{"compound": "Rh2CuSn2", "space_group": "Pmma", "method": "r2SCAN+rVV10", "spin polarisation of the current, negative for the minority spin [%]": 0.00, "root-mean-square Fermi velocity [10⁵ m/s]": 5.53, "lowest plasma frequency of any direction [eV]": 3.43, "resistivity times mean free path [10⁻¹⁶ Ω m²]": 13.9, "resistivity times mean free path, along the best axis [10⁻¹⁶ Ω m²]": 9.1, "resistivity times mean free path, along the worst axis [10⁻¹⁶ Ω m²]": 20.3}
{"compound": "monoclinic Br4Ti", "space_group": "P2_1/c", "method": "r2SCAN+rVV10", "shear modulus [GPa]": 5, "Young's modulus [GPa]": 13}